clean ruthenium (0001) surface, reaction RuO4 → RuO3* + O* at a full inhibitor layer of pivalic acid (bound by tBuCOOH → C5H9O2* + ½ H2; 3.8 per nm²), surface cell area 1.57 nm², p = 10 Pa; transition-state theory on optB88-vdW//r2SCAN+rVV10 (remark: not checked against measurements; from a constrained structure, not a true saddle; its electronic state is in doubt; the inhibitors move aside, over an unknown barrier; with estimated vibrations); log10 of the net rate per site in s⁻¹ at 150 °C, for this reaction in the absence of competing ones 4.3; log10 of the net rate per site in s⁻¹ at 250 °C, for this reaction in the absence of competing ones 4.3; log10 of the net rate per site in s⁻¹ at 350 °C, for this reaction in the absence of competing ones 4.2
bare Mo(110), reaction AlEt3 → C6H14Al* + H* (by C-H scission; AlEt3 = triethylaluminium) at a full inhibitor layer of butanethiol (bound by BuSH → C4H9S* + ½ H2; 5.9 per nm²), 1.54 nm² cell, gas at 10 Pa; transition-state theory on optB88-vdW//r2SCAN+rVV10 (remark: not checked against measurements; a structure isn't fully relaxed; from a constrained structure, not a true saddle; the final products' energy is unknown; the inhibitors move aside, over an unknown barrier; with estimated vibrations); log10 of the net rate per site in s⁻¹ at 150 °C, for this reaction in the absence of competing ones -33.1; log10 of the net rate per site in s⁻¹ at 250 °C, for this reaction in the absence of competing ones -27.3; log10 of the net rate per site in s⁻¹ at 350 °C, for this reaction in the absence of competing ones -23.4
silicon (100) surface, 2×1 dimer reconstruction, with one hydrogen atom on each dimer atom, reaction Si-H* + HfCp2Me2 → Si-Me* + HfH(C5H5)2Me (HfCp2Me2 = bis(cyclopentadienyl)dimethylhafnium), surface cell area 1.18 nm², p = 10 Pa; transition-state theory on r2SCAN+rVV10 (remark: this method missed its lab check on sticking probabilities; with estimated vibrations); log10 of the net rate per site in s⁻¹ at 150 °C, for this reaction in the absence of competing ones -11.1; log10 of the net rate per site in s⁻¹ at 250 °C, for this reaction in the absence of competing ones -9.5; log10 of the net rate per site in s⁻¹ at 350 °C, for this reaction in the absence of competing ones -8.4; log10 of the net rate per site in s⁻¹ at 450 °C, for this reaction in the absence of competing ones -7.6
clean copper (111) surface, reaction HBpin → B(pin)* + H* (HBpin = pinacolborane), surface cell area 0.88 nm², p = 10 Pa; transition-state theory on rev-vdW-DF2//r2SCAN+rVV10 (remark: this method missed its lab check on sticking probabilities; assumes that the H is carried off); log10 of the net rate per site in s⁻¹ at 150 °C, for this reaction in the absence of competing ones 0.7; log10 of the net rate per site in s⁻¹ at 250 °C, for this reaction in the absence of competing ones 0.6; log10 of the net rate per site in s⁻¹ at 350 °C, for this reaction in the absence of competing ones 0.7; log10 of the net rate per site in s⁻¹ at 450 °C, for this reaction in the absence of competing ones 0.7
clean Si0.5Ge0.5(100)-p(2×2) with buckled dimers, reaction Si2H6 → SiH2(SiH3)* + H*, surface cell area 1.22 nm², p = 10 Pa; transition-state theory on r2SCAN+rVV10 (remark: this method missed its lab check on sticking probabilities; a lower path may exist; one random arrangement of the alloy; the product can fall back, so it assumes a further step that takes 1 s); log10 of the net rate per site in s⁻¹ at 150 °C, for this reaction in the absence of competing ones 4.3; log10 of the net rate per site in s⁻¹ at 250 °C, for this reaction in the absence of competing ones 3.7; log10 of the net rate per site in s⁻¹ at 350 °C, for this reaction in the absence of competing ones 2.6; log10 of the net rate per site in s⁻¹ at 450 °C, for this reaction in the absence of competing ones 0.6
amorphous Al2O3 with 7.2 OH per 100 Å² of surface, reaction [C2H3O2]* + Mo(C6H6)2 → [C2H3O2]Mo(C6H6)* + C6H6 at a full inhibitor layer of acetic acid (bound by AcOH + OH* → C2H3O2* + H2O; 5.4 per nm²), less one molecule per cell,, surface cell area 1.11 nm², p = 10 Pa; transition-state theory on r2SCAN+rVV10 (remark: not checked against measurements; a lower path may exist; a structure isn't fully relaxed; from a constrained structure, not a true saddle; one patch of a glass that a learned potential made; the constraint may raise the top; the reference layer relaxed to a lower form; the slab has a lower form; the true top may be higher; with estimated vibrations); log10 of the net rate per site in s⁻¹ at 150 °C, for this reaction in the absence of competing ones -22.2; log10 of the net rate per site in s⁻¹ at 250 °C, for this reaction in the absence of competing ones -18.1; log10 of the net rate per site in s⁻¹ at 350 °C, for this reaction in the absence of competing ones -15.3
pristine (100) surface of TiN, reaction [C4H9S]* + Zr(NMe2)4 → NMe2* + [C4H9S]Zr(NMe2)3 (Zr(NMe2)4 = tetrakis(dimethylamido)zirconium) at a full inhibitor layer of butanethiol (bound by BuSH → C4H9S* + ½ H2; 5.6 per nm²), surface cell area 1.78 nm², p = 10 Pa; transition-state theory on optB88-vdW//r2SCAN+rVV10 (remark: not checked against measurements; from a constrained structure, not a true saddle; the final products' energy is unknown; the reference layer relaxed to a lower form; with estimated vibrations); log10 of the net rate per site in s⁻¹ at 150 °C, for this reaction in the absence of competing ones -76.7; log10 of the net rate per site in s⁻¹ at 250 °C, for this reaction in the absence of competing ones -63.5; log10 of the net rate per site in s⁻¹ at 350 °C, for this reaction in the absence of competing ones -54.5
non-crystalline Si3N4 with 4.3 surface NH2 and 4.3 surface NH per square nanometer, reaction N-H* + Hf(NMe2)4 → N-Hf(NMe2)3* + HNMe2 (Hf(NMe2)4 = tetrakis(dimethylamido)hafnium) at a full inhibitor layer of CF3COOH (bound by CF3COOH + NH2* → C2O2F3* + NH3; 3.4 per nm²), surface cell area 1.16 nm², p = 10 Pa; transition-state theory on ωB97M-V//r2SCAN+rVV10 (remark: not checked against measurements; its edge-sharing tetrahedra may be unusually reactive; one patch of a glass that a learned potential made; the slab has a lower form; with estimated vibrations); log10 of the net rate per site in s⁻¹ at 150 °C, for this reaction in the absence of competing ones -14.0; log10 of the net rate per site in s⁻¹ at 250 °C, for this reaction in the absence of competing ones -12.5; log10 of the net rate per site in s⁻¹ at 350 °C, for this reaction in the absence of competing ones -11.4
methylated amorphous SiO2 (a model of SiOCH), with 2.8 Si-CH3 and 1.4 OH per nm², reaction O-H* + B2H6 → O-BH2* + BH3* + H2 (with further changes of bonds), 1.45 nm² cell, gas at 10 Pa; transition-state theory on r2SCAN+rVV10 (remark: this method missed its lab check on sticking probabilities; one patch of a glass that a learned potential made; other bonds change too; the slab may have a lower form); log10 of the net rate per site in s⁻¹ at 150 °C, for this reaction in the absence of competing ones -7.7; log10 of the net rate per site in s⁻¹ at 250 °C, for this reaction in the absence of competing ones -6.0; log10 of the net rate per site in s⁻¹ at 350 °C, for this reaction in the absence of competing ones -4.8; log10 of the net rate per site in s⁻¹ at 450 °C, for this reaction in the absence of competing ones -3.9
Cu2O(100) with 5.6 bridging OH per nm² (a model of copper's native oxide), reaction C4H9S* + H2 → BuSH + H* at a full inhibitor layer of butanethiol (bound by BuSH + OH* → C4H9S* + H2O; 5.6 per nm²), 1.43 nm² cell, gas at 10 Pa; transition-state theory on r2SCAN+rVV10 (remark: this method missed its lab check on layers' densities and losses; a higher saddle may lie on the way); log10 of the net rate per site in s⁻¹ at 150 °C, for this reaction in the absence of competing ones -16.7; log10 of the net rate per site in s⁻¹ at 250 °C, for this reaction in the absence of competing ones -12.9; log10 of the net rate per site in s⁻¹ at 350 °C, for this reaction in the absence of competing ones -10.3; log10 of the net rate per site in s⁻¹ at 450 °C, for this reaction in the absence of competing ones -8.4
amorphous HfO2 with 6.7 OH per 100 Å² of surface, reaction [C4H9S]* + Hf(MeCp)2Me(OMe) → Me* + [C4H9S]Hf(MeCp)2(OMe) (Hf(MeCp)2Me(OMe) = methoxo(methyl)bis(methylcyclopentadienyl)hafnium) at a full inhibitor layer of butanethiol (bound by BuSH + OH* → C4H9S* + H2O; 3.3 per nm²), surface cell area 1.19 nm², p = 10 Pa; transition-state theory on HSE06-D3(BJ)//r2SCAN+rVV10 (remark: not checked against measurements; one patch of a glass that a learned potential made; with estimated vibrations); log10 of the net rate per site in s⁻¹ at 150 °C, for this reaction in the absence of competing ones -12.1; log10 of the net rate per site in s⁻¹ at 250 °C, for this reaction in the absence of competing ones -10.7; log10 of the net rate per site in s⁻¹ at 350 °C, for this reaction in the absence of competing ones -9.6
hydroxylated m-ZrO2(-111) with 4.5 bridging OH/nm², reaction Ru(tmm)(CO)3 → Ru(tmm)(CO)2* + CO (Ru(tmm)(CO)3 = tricarbonyl(trimethylenemethane)ruthenium) at a full inhibitor layer of acetylacetone (enol) (bound by Hacac + OH* → C5H7O2* + H2O; 3.0 per nm²), surface cell area 1.33 nm², p = 10 Pa; transition-state theory on r2SCAN+rVV10 (remark: not checked against measurements; from a constrained structure, not a true saddle; the final products' energy is unknown; with estimated vibrations); log10 of the net rate per site in s⁻¹ at 150 °C, for this reaction in the absence of competing ones -43.9; log10 of the net rate per site in s⁻¹ at 250 °C, for this reaction in the absence of competing ones -35.7; log10 of the net rate per site in s⁻¹ at 350 °C, for this reaction in the absence of competing ones -30.0